First-principles data

## TiNb2Sn (P42/mmc), Ta substituting for Nb, 1 in 16
r2SCAN+SOC results
density of states within about 0.4 eV of the Fermi energy: 1.169 states/eV per atom

## LaMo6Se8 (R-3), Br substituting for Se (4-fold site), 1 in 16
HSE06 results
density of states within about 0.4 eV of the Fermi energy: 0.218 states/eV per atom

## Ti₃Ir₂Pt (P4/mmm)
PBEsol results
remark: without LO-TO splitting
highest Γ-point phonon frequency: 298 1/cm

## RbKNaSb (110) surface (F4̄3m), slab thickness = 14.4 Å
HSE06 results
electron affinity (EA): 1.6 eV

## La₂Ni₄AlP₃ (P4̄m2), Ga incorporated on the Al sublattice, 1/4 substitution
optB88-vdW results
remark: doubtful: it includes the strain energy of another functional's geometry
substitutional energy: 0.2 eV

## HfSnS₂Te₂ (P3m1), neutral Te antisite on the Sn site (next to 6 Te), 36-atom simulation cell, with respect to the elemental phases
rVV10 results
formation energy E_f: 0.4 eV

## Ga4Te2SeS, neutral Ga vacancy (site 5 of 8) in a sheet, 32-atom cell
HSEsol results
remark: doubtful
E_vac − E_VBM: 5.7 eV

## ScAg3Al2 (P63/mmc), neutral C interstitial, 36-atom cell
OFR2 results
density of states within about 0.4 eV of the Fermi energy: 0.379 states/eV per atom